crystal & symmetry & case & theory & phonon frequency below which 50% of the heat is carried for a grain size of 100 nm [cm^-1] & phonon frequency below which 90% of the heat is carried for a grain size of 100 nm [cm^-1] \\
\hline
V4Cs2O9 & No. 84 & absolute temperature 300 K & r2SCAN+U & 135 & 512 \\